First-principles data

Compound & Space group & System & Functional & Remark & Result \\
\hline
isolated Rh⁰–Ag⁰ atom pair & - & state: lowest found, energy reference: free atoms & scalar-relativistic MP2 & not checked against measurements; less sure, as one determinant describes the pair poorly & interaction energy (0.45 Å apart) 4101.8 eV \\
AlCuPt$_2$ & No. 123 & r2SCAN-relaxed structure & LAK + Boltzmann transport with a constant mean free path & the same calculation in r2SCAN missed its lab check & ordinary weak-field Hall coefficient at 295 K (negative if electron-like) (field along a) 3.41 ×10⁻¹⁰ m³/C; ordinary weak-field Hall coefficient at 295 K (negative if electron-like) (field along c) 9.26 ×10⁻¹⁰ m³/C; ordinary weak-field Hall coefficient at 295 K (negative if electron-like) (averaged over directions) 5.36 ×10⁻¹⁰ m³/C \\
aqueous conversion of [Ni(CH2N5)(OH)(H2O)4] (octahedral, triplet, ligand bound by 1 ring N) to [Ni(CH2N5)(OH)(H2O)3] (trigonal bipyramidal, triplet, ligand bound by 1 ring N) & - & balanced by liquid water; ligand, in any protonation state: 5-aminotetrazolate & r2SCAN-D4/SMD//B3LYP-D4 with no outer waters & not checked against measurements & standard Gibbs energy change at 25 °C 16.8 kJ/mol \\
c-silicon & - & B$_{Si}$-Fe$_{i}$, charge 0, spin 3/2, about C3v symmetry, nucleus: Si with 4 Si at 2.35 to 2.36 Å, 4.54 Å from the atom with the most spin, mean of 3 alike & HSE & the isotropic part lacks core polarization & principal ²⁹Si hyperfine value (smallest in size) -2.14 MHz; principal ²⁹Si hyperfine value (middle in size) -2.25 MHz; principal ²⁹Si hyperfine value (largest in size) -3.09 MHz \\
silanol-terminated alpha-cristobalite SiO$_2$ (101) surface, 4.9 OH nm⁻², all single silanols & - & etch step (*CH2)2(*O)SiF + HF(g) → (*CH2)(*O)SiF2 + *CH3 (HF breaking the Si-C back bond; CH2 in place of two of the site's O neighbours), A = 1.63 nm² per surface cell & rev-vdW-DF2//r2SCAN+rVV10 & r2SCAN+rVV10 missed its lab check on barriers & activation barrier (from the adsorbed state) 2.19 eV; transition-state energy (relative to the separated reactants) 1.56 eV; reverse barrier 2.38 eV \\
elementary step SiHCl* + * → SiH* + Cl* on NiSi$_2$(111) with Si termination & - & - & harmonic transition-state theory on optB88-vdW//rev-vdW-DF2 & the same calculation in rev-vdW-DF2 missed its lab check on barriers & log10 of the forward rate constant in s⁻¹ (200 °C) 9.4; log10 of the forward rate constant in s⁻¹ (300 °C) 9.9; log10 of the forward rate constant in s⁻¹ (400 °C) 10.3; log10 of the backward rate constant in s⁻¹ (300 °C, per site at unit coverages) 7.5 \\
reaction of Si(OSiH$_3$)$_2$(OH)–OSiH$_3$ (model compound for SiO$_2$) with HF and the H$_3$O⁺ ion that cleaves the Si–O linkage in water & - & 3 additional explicit water molecules, 1 M preassociated etchant, associative pathway & LC-ωPBE-D3(BJ)/SMD//B3LYP-D4 & this method missed its lab check & Gibbs energy barrier at 25 °C (largest rise from the reactants or any minimum reached first) 73.8 kJ/mol; log10 of the Eyring rate per bond in s⁻¹ (25 °C, 1 mol/L of preassociated etchant) -0.1 \\
a shorted capacitor of tetragonal (P4mm) PbTiO3 (001) between Pt(001) electrodes & - & 17 cation planes thick, ending in PbO, fcc Pt strained to fit the film, abrupt single-domain model, with Sr in place of all the outermost cations at its top interface, polarized toward the top interface & r2SCAN+rVV10 & not checked against measurements; carriers spilled into the film in r2SCAN+rVV10, so barriers and fields reflect a pinned band edge, not the interface & out-of-plane zero-field polarization of the structure in the film's middle 66.1 μC/cm²; electric displacement field in the film's middle 63.4 μC/cm² \\
O diffusion along the Σ5 (001) twist grain boundary in fcc Rh & - & - & GGA-PBEsol & the same calculation in r2SCAN missed its lab check & segregation energy from its most stable site in bulk Rh (negative if bound) -1.49 eV \\
gallium(III) nitride (GaN) & No. 186 & hexagonal wurtzite, shear plane (11$\bar{2}$2), shear direction [11$\bar{2}$$\bar{3}$], cell otherwise free to deform & r²SCAN & - & strain energy (at 21% shear strain) 187.3 meV/atom; strain energy (at 23.2% shear strain) 223.5 meV/atom; strain energy (at 24.5% shear strain) 245.0 meV/atom; strain energy (at 26.2% shear strain) 274.6 meV/atom; strain energy (at 28% shear strain) 304.5 meV/atom \\
amorphous In-Ga-Zn oxide (In:Ga:Zn = 5:1:3) & - & O atom (bonded to 2 In and 2 Zn; to 3 In and 2 Zn without the defect; 2.65 Å from the defect) at an O vacancy (charge 0; the missing O was bonded to 3 In; nearest metals In at 2.0 Å, Zn at 2.2 Å, In at 2.4 Å, In at 2.5 Å and In at 2.9 Å) & r²SCAN & not checked against measurements; a learned potential made the glass; the structure isn't a minimum in HSE06; it may ionize in a larger cell; with the core hole its sign may differ & initial-state O 1s binding-energy shift (relative to its element's mean in the defect-free film) -0.09 eV; initial-state O 1s binding-energy shift (relative to the same atom without the defect) 0.22 eV \\
reaction Ti(N(CH3)2)(Cp)* → Ti(Cp)* + N(CH3)2* on Si/Ti-terminated C54-TiSi2(131) (axes a < b < c) & - & - & harmonic transition-state theory on optB88-vdW//rev-vdW-DF2 & the same calculation in rev-vdW-DF2 missed its lab check on barriers & log10 of the forward rate constant in s⁻¹ (200 °C) -0.9; log10 of the forward rate constant in s⁻¹ (300 °C) 1.7; log10 of the forward rate constant in s⁻¹ (400 °C) 3.4; log10 of the backward rate constant in s⁻¹ (300 °C, per site at unit coverages) 7.5 \\
the reaction CHCHO* → C2H2* + O* on W(110) & - & - & harmonic transition-state theory on r2SCAN+rVV10//rev-vdW-DF2 & the same calculation in rev-vdW-DF2 missed its lab check on barriers & log10 of the forward rate constant in s⁻¹ (200 °C) 11.1; log10 of the forward rate constant in s⁻¹ (300 °C) 11.5; log10 of the forward rate constant in s⁻¹ (400 °C) 11.7; log10 of the backward rate constant in s⁻¹ (300 °C, per site at unit coverages) -13.8 \\
thermal ALD of RuSi with Ru$_3$(CO)$_{12}$ as the first precursor and Si$_2$H$_6$ as the co-reactant on the Ru/Si-terminated (110) face of CsCl-structured RuSi & - & doses: 10 Pa for 2 s then 100 Pa for 10 s, with 5 s purges & a mean-field microkinetic model on RPBE//rev-vdW-DF2 (worse than guessing on published processes) & this model missed its lab check; growth from the precursor alone may be false; the model has no sink for the precursor's carbon, so any that stays limits growth; unlimited, CVD-like growth from an endless supply of gas, off the film's composition & net Ru growth per cycle (200 °C) 5500 atoms/nm²; net Si growth per cycle (200 °C) 8300 atoms/nm²; net Ru growth per cycle (300 °C) 150000 atoms/nm²; net Si growth per cycle (300 °C) 230000 atoms/nm²; net Ru growth per cycle (400 °C) 140000 atoms/nm²; net Si growth per cycle (400 °C) 210000 atoms/nm² \\
dissociation of adsorbed CH$_2$CHCHCH into adsorbed CH$_2$CHCHC and H on Ru(10$\bar{1}$1) & - & - & harmonic transition-state theory on RPBE//rev-vdW-DF2 & - & log10 of the forward rate constant in s⁻¹ (200 °C) 11.4; log10 of the forward rate constant in s⁻¹ (300 °C) 11.7; log10 of the forward rate constant in s⁻¹ (400 °C) 11.9; log10 of the backward rate constant in s⁻¹ (300 °C, per site at unit coverages) 5.6 \\
amorphous Si3N4 with 4.3 NH2 and 4.3 NH per nm² & - & reaction [C6H4N3]* + Hf(NMe2)4 → NMe2* + [C6H4N3]Hf(NMe2)3 (Hf(NMe2)4 = tetrakis(dimethylamido)hafnium) at a full inhibitor layer of benzotriazole (bound by benzotriazole + NH2* → C6H4N3* + NH3; 3.4 per nm²), less one molecule per cell,, 1.16 nm² cell & HSE06-D3(BJ)//r2SCAN+rVV10 & not checked against measurements; from a constrained structure, not a true saddle; its edge-sharing tetrahedra may be unusually reactive; one patch of a glass that a learned potential made; the slab has a lower form; the top may be a constrained point on the way into the layer & transition-state energy (relative to the separated reactants) 0.81 eV \\
Al-site Cl at the [001] symmetric tilt Σ5 (310) boundary in the L1₂ intermetallic Al$_3$Sc & - & solute on the Al site 1.3 Å away from the interface plane, boundary area of 1.06 nm² per solute atom & r²SCAN & not checked against measurements; the solute relaxes over 1 Å off that site & segregation energy from a substitutional site in bulk Al3Sc (negative if bound) -1.80 eV \\
the aqueous equilibrium [Fe(C2O4)(H2O)4]⁺ + C2O4²⁻ ⇌ [Fe(C2O4)2(H2O)2]⁻ + 2 H2O & - & ligand, in any protonation state: oxalate & r2SCAN-D4/SMD//B3LYP-D4 with 12 explicit outer waters & the same calculation in ωB97M-V/SMD missed its lab check; the method's mean absolute error on like measurements is 1.9 log units & log10 of the binding constant at 25 °C 8.7 \\
bare copper(111) & - & reaction RuO4 → RuO3* + O*, slab cell with a surface area of 0.88 nm² & optB88-vdW//r2SCAN+rVV10 & not checked against measurements & reaction energy (from the separated reactants to the adsorbed products, with the surface annealed) -2.28 eV \\
the gas-phase dissociative ionization e⁻ + RhBr(CO)2 → RhBr(CO)⁺ + CO + 2 e⁻ & - & - & r2SCAN-D4//ωB97X-D3(BJ) & not checked against measurements; an electronic state is unsure & thermochemical threshold energy at 0 K 11.06 eV \\
amorphous phase of In-Ga-Zn-O with 4:2:3 cation stoichiometry & - & O atom (neighbours Zn at 2.04 Å (which has 4 O), In at 2.16 Å (5 O), In at 2.25 Å (5 O), In at 2.27 Å (6 O); 2.88 Å from the defect) at an O vacancy (charge 0; the missing O was bonded to 2 In and 2 Ga; nearest metals Ga at 1.5 Å, Ga at 1.9 Å, In at 2.4 Å, In at 2.5 Å and Zn at 3.5 Å) & r²SCAN & such values missed their lab check; a learned potential made the glass; it may ionize in a larger cell & quadrupole coupling C_Q of ¹⁷O -2.03 MHz; field-gradient asymmetry η 0.43 \\
amorphous InGaZnO$_4$ with a low mass density of 5.53 g cm⁻³ & - & In atom (neighbours O at 2.02, 2.03, 2.05, 2.21 and 2.44 Å; nearest metal Ga at 3.14 Å; 4.86 Å from the defect) at an O vacancy (charge +1; the missing O was bonded to 2 In and 2 Ga; nearest metals Ga at 1.9 Å, In at 2.1 Å, Ga at 2.5 Å, In at 2.6 Å and Ga at 3.4 Å) & r²SCAN & not checked against measurements; a learned potential made the glass; this method's Ga and In couplings were 30 to 70% too small in two measured radicals; the isotropic part lacks core polarization; this form is never the stable one in HSE06 & isotropic ¹¹⁵In hyperfine coupling 137 MHz; principal ¹¹⁵In hyperfine value (smallest in size) 134 MHz; principal ¹¹⁵In hyperfine value (middle in size) 134 MHz; principal ¹¹⁵In hyperfine value (largest in size) 143 MHz \\
Ir & Fm-3m & randomly placed Si atoms on Ir sites, 12.0 per 100 lattice sites & GGA-PBEsol & - & density 20.5 g/cm³; volume change from the perfect crystal with as many sites (uncertain by 0.5 points or more) -1.1 % \\
Fe(CO)$_5$(s) & - & molecular crystal, SG C2/c, 2 f.u./primitive cell & r2SCAN-D4//rev-vdW-DF2 & the same calculation in rev-vdW-DF2 missed its lab check on differences between like compounds & static sublimation energy (no vibrations) 58.7 kJ/mol; sublimation enthalpy at 298 K 53.8 kJ/mol; D4 dispersion part of the static sublimation energy 35.9 kJ/mol \\
Rh$_3$Ti & No. 221 & no grain boundaries, completely diffuse surface scattering, orientation average & RPBE + a Boltzmann size-effect model & not checked against measurements; its bulk resistivity comes from a calculation that missed its lab check & square-wire resistivity at 295 K (5 nm wide) 28.5 μΩ cm; square-wire resistivity at 295 K (10 nm wide) 21.1 μΩ cm; square-wire resistivity at 295 K (20 nm wide) 17.3 μΩ cm; square-wire resistivity at 295 K (50 nm wide) 15.1 μΩ cm \\
[WO(C$_4$H$_4$O$_6$)(OH)$_2$(H$_2$O)]⁰(aq) & - & distorted octahedral, singlet, ligand bound by 1 alcohol O and 1 carboxyl O, protonated at alcohol O and carboxyl O; ligand, in any protonation state: L-tartrate & B3LYP-D4/C-PCM with no outer waters & - & highest harmonic wavenumber 3804 cm-1 \\
a Si dangling bond (backed by two Si and one O) near the interface of SiO2 on Si0.75Ge0.25(001) strained to Si & - & 0.7 Å into the Si0.75Ge0.25 from interface 2, total charge 0, reaction: Si-H + HF → Si-F + H2 & r²SCAN & one path at one site in one model; an end point may not be fully relaxed; the products have a lower arrangement; not checked against measurements & reverse barrier 1.48 eV; reaction energy (final less initial state) -0.25 eV \\
amorphous In-Ga-Zn oxide (In:Ga:Zn = 4:1:1) & - & In atom (bonded to 6 O at 2.05 to 2.39 Å), defect-free, quenched sample 4 & r²SCAN & such values missed their lab check, which had only other elements; a learned potential made the glass & quadrupole coupling C_Q of ¹¹⁵In -227 MHz; field-gradient asymmetry η 0.15 \\
4H-silicon carbide & No. 186 & Al$_{Si}$-C$_{Si}$, polytype 4H, defect charge -1, local symmetry C1 & HSE06 at r2SCAN's lattice & - & mean distance from C to 3 C neighbours (for the defect's C) 1.653 Å \\
cobalt at the coincidence-lattice interface between the (001) faces of Cu and TiN & - & Γ = 1/0.83 atoms/nm², 13:9 interface supercell, twisted by 33.7°, TiN lattice strained 1.5% and 1.5% & r²SCAN & not checked against measurements; an idealized interface, with no sites tried inside the TiN & free-surface segregation energy from a substitutional site in bulk Cu (negative if bound) (solute on the Cu fracture surface) 0.07 eV \\
isolated Mn⁰–Sr⁰ atom pair & - & lowest-lying state found, central collision (b = 0), energy in the centre-of-mass frame & scalar-relativistic r2SCAN & not checked against measurements & distance of closest approach (at 1 eV) 2.209 Å; distance of closest approach (at 3 eV) 1.844 Å; distance of closest approach (at 10 eV) 1.544 Å; distance of closest approach (at 30 eV) 1.289 Å; distance of closest approach (at 100 eV) 1.025 Å; distance of closest approach (at 300 eV) 0.804 Å \\
O_i defect in amorphous In-Ga-Zn oxide, cation ratio In:Ga:Zn = 1:1:2 & - & at a site where it rests at charge 0 as a peroxide ion, with O bonded to In at 2.17 Å, Zn at 2.25 Å, In at 2.31 Å, and O bonded to Zn at 1.95 Å, In at 2.12 Å & r²SCAN & a learned potential made the glass; not checked against measurements, and a related check on crystals missed; the RPA puts such levels lower in energy; one site in one model & transition level below conduction band (0/-2) 1.00 eV \\